First-principles data

r²SCAN+rVV10 with HSE06 band edges run on orthorhombic K3Na2SnP3 (potassium sodium tin phosphide) [Cmce, #64], V_Sn (remark: further charges may be stable) finished: ZPL (e⁻ capture at q = +1) = 0.97 eV, structural relaxation energy after a defect of charge +1 captures an electron = 0.52 eV, ⟨ħω⟩ (e⁻ capture, initial q = +1) = 29 meV, lower bound on the HR factor for electron capture at charge +1 = 18.1, classical barrier for nonradiative electron capture in the +1 charge state = 0.10 eV, emission maximum assuming radiative electron capture by a center of charge +1 = 0.45 eV
r²SCAN with HSE06 band edges run on rhombohedral C3 N6 Sc2 [R-3c, #167], Mg_Sc (remark: further charges may be stable) finished: ZPL (e⁻ capture at q = 0) = 3.66 eV, structural relaxation energy after a defect of charge 0 captures an electron = 0.73 eV, ⟨ħω⟩ (e⁻ capture, initial q = 0) = 66 meV, lower bound on the HR factor for electron capture at charge 0 = 11.0, classical barrier for nonradiative electron capture in the 0 charge state = 2.92 eV, emission maximum assuming radiative electron capture by a center of charge 0 = 2.93 eV